Computed values

We ran DFT (PBEsol) on the band of the torsion of OH bonded to Si (one mode per cell) at the reacting site before the step Zn-O-H* + Hf(NMe2)4 → Zn-O-Hf(NMe2)3* + HNMe2 (earlier: ZnMe2 binds at O-H and loses Me as CH4, then H2O replaces the grafted group's Me with OH, releasing CH4) on α-cristobalite SiO2(101) slab bearing 4.9 single silanols (≡Si-OH) per square nanometer of surface (in-plane cell area of 1.6 nm²) (remark: such values missed their lab check in r2SCAN+rVV10) and found that its harmonic normal-mode frequency is 1020 cm^-1. When B on Si's site next to interstitial Fe in diamond cubic Si (space group Fd-3m) (charge +1, Cs but nearly C3v symmetry, local vibrational mode: the highest of 2) is calculated with DFT (r2SCAN), the mode frequency (harmonic) is 617 cm^-1, the harmonic wavenumber for a supercell of 64 lattice sites with single-k-point sampling is 624 cm^-1, the harmonic LVM frequency for ¹⁰B instead of ¹¹B at the defect B site is 643 cm^-1 and the harmonic frequency with one ²⁸Si atom 2.10 Å from the defect's B replaced by ³⁰Si is 616 cm^-1. When the band of the Hf-O stretch of OH bonded to Hf (one mode per cell) at the reacting site before the step O-H* + Si2Cl6 → O-Si(SiCl3)Cl2* + HCl (SiCl3 = trichlorosilyl) on OH-covered monoclinic HfO2(-111) (2.3 terminal OH nm⁻², 2.3 bridging OH nm⁻²) (in-plane cell area of 1.3 nm²) is calculated with r²SCAN+rVV10 (remark: such values missed their lab check in r2SCAN+rVV10; less sure, as it couples to atoms that were held), the harmonic normal-mode frequency is 540 cm^-1.